Simulation summary

Q: What does harmonic transition-state theory on optB88-vdW//rev-vdW-DF2 give for the reaction OC(O)CC(O)CF2O* → CF2C(O)CC(O)O* + O* on Cu(111) (remark: the same calculation in rev-vdW-DF2 missed its lab check on barriers)?
A: The log10 of the forward rate coefficient in s⁻¹ at 200 °C is -0.7, the log10 of the forward rate coefficient in s⁻¹ at 300 °C is 1.7, the log10 of the forward rate coefficient in s⁻¹ at 400 °C is 3.4 and the log10 of the reverse rate coefficient in s⁻¹ per surface site at 300 °C, for unit coverages of the reacting species is 10.9.

Task: estimate the harmonic transition-state theory on r²SCAN+rVV10//rev-vdW-DF2 result for CCHC(CC)CHCHCC* dissociation into CCHCCHCHCC* and C2* on O-precovered Ru(0001) (7.9 O/nm²) (1.02 nm² cell) (remark: the same calculation in rev-vdW-DF2 missed its lab check on clean surfaces' barriers; the layer rearranges into a higher form than its reference, and a lower one may exist).
Answer: log10 of the forward rate coefficient in s⁻¹ at 200 °C -4.0, log10 of the forward rate coefficient in s⁻¹ at 300 °C -1.0, log10 of the forward rate coefficient in s⁻¹ at 400 °C 1.1 and log10 of the reverse rate coefficient in s⁻¹ per surface site at 300 °C, for unit coverages of the reacting species 4.2

Q: What does harmonic transition-state theory on optB88-vdW//rev-vdW-DF2 give for the reaction RhCp(CO)2* + H* → Rh(CO)2* + CpH* on Rh(111) precovered with 12.7 H per nm² (1.57 nm² cell) (remark: the same calculation in rev-vdW-DF2 missed its lab check on clean surfaces' barriers; the barrier may be too high, as the path starts above the reactants' lowest state; no saddle was found on the path; may be too fast, as any rise to the separated fragments isn't counted)?
A: The log10 k_fwd (s⁻¹ per site, unit coverages) at 200 °C is -10.1, the log10 k_fwd (s⁻¹ per site, unit coverages) at 300 °C is -5.6 and the log10 k_fwd (s⁻¹ per site, unit coverages) at 400 °C is -2.4.

Task: estimate the harmonic transition-state theory on optB88-vdW//rev-vdW-DF2 result for the reaction CH2N* → CH2* + N* on Al-terminated RuAl(100) (remark: the same calculation in rev-vdW-DF2 missed its lab check on barriers).
Answer: log10 of the forward rate coefficient in s⁻¹ at 200 °C -4.4, log10 of the forward rate coefficient in s⁻¹ at 300 °C -1.4, log10 of the forward rate coefficient in s⁻¹ at 400 °C 0.7 and log10 of the reverse rate coefficient in s⁻¹ per surface site at 300 °C, for unit coverages of the reacting species -0.9

Q: What does harmonic transition-state theory on r²SCAN+rVV10//rev-vdW-DF2 give for the reaction Al(CH3CH(CH2)CH3)2(EtCp)* → Al(CH3CH(CH2)CH3)2* + (EtCp)* on Al/Co-terminated CoAl(110) (remark: the same calculation in rev-vdW-DF2 missed its lab check on barriers; the program warned about an electronic state; the slab's lower magnetic state isn't used)?
A: The log10 of the forward rate coefficient in s⁻¹ at 200 °C is 5.5, the log10 of the forward rate coefficient in s⁻¹ at 300 °C is 6.9 and the log10 of the forward rate coefficient in s⁻¹ at 400 °C is 7.9.

Task: estimate the harmonic transition-state theory on RPBE//rev-vdW-DF2 result for the adsorbate reaction HI* + Br* ⟶ HBr* + I* on the (110) surface of tungsten.
Answer: log10 k_fwd (s⁻¹ per site, unit coverages) at 200 °C 10.1, log10 k_fwd (s⁻¹ per site, unit coverages) at 300 °C 10.4, log10 k_fwd (s⁻¹ per site, unit coverages) at 400 °C 10.7 and log10 of the reverse rate coefficient in s⁻¹ per surface site at 300 °C, for unit coverages of the reacting species 9.9

Q: What does harmonic transition-state theory on RPBE//rev-vdW-DF2 give for the dissociation of adsorbed CCHCHCHCC into adsorbed CCCHCHCC and H on Mo(111)?
A: The log10 of the forward rate coefficient in s⁻¹ at 200 °C is 7.0, the log10 of the forward rate coefficient in s⁻¹ at 300 °C is 8.1, the log10 of the forward rate coefficient in s⁻¹ at 400 °C is 8.9 and the log10 of the reverse rate coefficient in s⁻¹ per surface site at 300 °C, for unit coverages of the reacting species is 2.7.

Q: What does harmonic transition-state theory on rev-vdW-DF2 give for the surface reaction Ta(C₂H₄)Br₄_ads → TaBr₄_ads + C₂H₄_ads on Al₃Ta(110), Al termination (remark: this method missed its lab check on barriers)?
A: The log10 of the forward rate coefficient in s⁻¹ at 200 °C is 6.0, the log10 of the forward rate coefficient in s⁻¹ at 300 °C is 7.3, the log10 of the forward rate coefficient in s⁻¹ at 400 °C is 8.3 and the log10 of the reverse rate coefficient in s⁻¹ per surface site at 300 °C, for unit coverages of the reacting species is 1.4.

Q: What does harmonic transition-state theory on r²SCAN+rVV10//rev-vdW-DF2 give for the dissociation of adsorbed CHCHCHCCHCO into adsorbed CCHCHCCHCO and H on Ir(111) (remark: the same calculation in rev-vdW-DF2 missed its lab check on barriers)?
A: The log10 of the forward rate coefficient in s⁻¹ at 200 °C is 8.3, the log10 of the forward rate coefficient in s⁻¹ at 300 °C is 9.3, the log10 of the forward rate coefficient in s⁻¹ at 400 °C is 10.0 and the log10 of the reverse rate coefficient in s⁻¹ per surface site at 300 °C, for unit coverages of the reacting species is 8.5.

Q: What does harmonic transition-state theory on optB88-vdW//rev-vdW-DF2 give for the reaction star-C4* → CCC* + C* on Ru/Si-terminated CsCl-type RuSi(110) (star-C4: three bare carbon atoms around a fourth) (remark: the same calculation in rev-vdW-DF2 missed its lab check on barriers)?
A: The log10 of the forward rate coefficient in s⁻¹ at 200 °C is 1.0, the log10 of the forward rate coefficient in s⁻¹ at 300 °C is 3.2, the log10 of the forward rate coefficient in s⁻¹ at 400 °C is 4.8 and the log10 of the reverse rate coefficient in s⁻¹ per surface site at 300 °C, for unit coverages of the reacting species is 2.6.

Task: estimate the harmonic transition-state theory on optB88-vdW//rev-vdW-DF2 result for the reaction Ir(C2H4)2(Cp)* → Ir(C2H4)(Cp)* + C2H4* on Al/Ir-terminated IrAl(110) (remark: the same calculation in rev-vdW-DF2 missed its lab check on barriers; only an estimate, as no saddle converged).
Answer: log10 of the forward rate coefficient in s⁻¹ at 200 °C -5.9, log10 of the forward rate coefficient in s⁻¹ at 300 °C -2.3, log10 of the forward rate coefficient in s⁻¹ at 400 °C 0.2, log10 of the reverse rate coefficient in s⁻¹ per surface site at 300 °C, for unit coverages of the reacting species -19.6 and log10 of the reactive sticking coefficient at 300 °C -14.0

Q: What does harmonic transition-state theory on rev-vdW-DF2 give for the dissociation of CH₃CCH* into CH₃CC* and H* on Si-terminated hexagonal MoSi₂(10-11) (remark: this method missed its lab check on barriers; a much lower path may exist)?
A: The log10 of the forward rate coefficient in s⁻¹ at 200 °C is -1.1, the log10 of the forward rate coefficient in s⁻¹ at 300 °C is 1.4, the log10 of the forward rate coefficient in s⁻¹ at 400 °C is 3.2, the log10 of the reverse rate coefficient in s⁻¹ per surface site at 300 °C, for unit coverages of the reacting species is 2.5 and the log10 of the reactive sticking coefficient at 300 °C is 0.0.

Task: estimate the harmonic transition-state theory on rev-vdW-DF2 result for H loss from Si₃H₈* to give SiH₃SiHSiH₃* and H* on Si-terminated C49-TiSi₂(021) (a axis shortest, b axis longest) (remark: this method missed its lab check on barriers; an adsorbate has partly split; further bonds break past the saddle).
Answer: log10 of the forward rate coefficient in s⁻¹ at 200 °C 12.2, log10 of the forward rate coefficient in s⁻¹ at 300 °C 12.2 and log10 of the forward rate coefficient in s⁻¹ at 400 °C 12.2

Q: What does harmonic transition-state theory on r²SCAN+rVV10//rev-vdW-DF2 give for SiHI₃* → SiHI₂* + I* on Ni/Si-terminated NiSi(111) (remark: the same calculation in rev-vdW-DF2 missed its lab check on barriers; the saddle is mainly another motion than the bond's breaking; further bonds break past the saddle)?
A: The log10 of the forward rate coefficient in s⁻¹ at 200 °C is 11.7, the log10 of the forward rate coefficient in s⁻¹ at 300 °C is 11.8, the log10 of the forward rate coefficient in s⁻¹ at 400 °C is 12.0, the log10 of the reverse rate coefficient in s⁻¹ per surface site at 300 °C, for unit coverages of the reacting species is -3.9 and the log10 of the reactive sticking coefficient at 300 °C is 0.0.

Q: What does harmonic transition-state theory on rev-vdW-DF2 give for the reaction CH3C(CH3)CH3* → CH3CCH3* + CH3* on N/Ti-terminated TiN(100) (remark: this method missed its lab check on barriers)?
A: The log10 of the forward rate coefficient in s⁻¹ at 200 °C is -7.8, the log10 of the forward rate coefficient in s⁻¹ at 300 °C is -4.1, the log10 of the forward rate coefficient in s⁻¹ at 400 °C is -1.4 and the log10 of the reverse rate coefficient in s⁻¹ per surface site at 300 °C, for unit coverages of the reacting species is 6.1.

Q: What does harmonic transition-state theory on rev-vdW-DF2 give for NbCl₅* + H* → NbCl₄* + HCl* on Si-terminated NbSi₂(10-12) (remark: this method missed its lab check on barriers; a lower path, on which other bonds change too, may exist)?
A: The log10 k_fwd (s⁻¹ per site, unit coverages) at 200 °C is -7.9, the log10 k_fwd (s⁻¹ per site, unit coverages) at 300 °C is -4.1, the log10 k_fwd (s⁻¹ per site, unit coverages) at 400 °C is -1.5 and the log10 of the reverse rate coefficient in s⁻¹ per surface site at 300 °C, for unit coverages of the reacting species is 2.3.